1. Zn₂Mg₃La (space group C2/m, No. 12): r2SCAN meta-GGA volume 22.9 Å³/atom
2. CuMnCrO4 (space group Imma): r²SCAN+U elastic constant (C44) 85.1 GPa, elastic constant (C55) 83.4 GPa, elastic constant (C66) 46.7 GPa
3. GaAg₃Ca₃ (space group C2/m, No. 12): r2SCAN meta-GGA nearest neighbours (Ag–Ga) 2.58 Å, nearest neighbours (Ag–Ag) 2.78 Å, nearest neighbours (Ca–Ag) 3.14 Å
4. ZnPtCo₂Sc₄ (space group R-3m, No. 166): r2SCAN meta-GGA states at Fermi level with spin-orbit coupling 0.48 per eV per atom, cohesive energy with spin-orbit coupling 4.58 eV/atom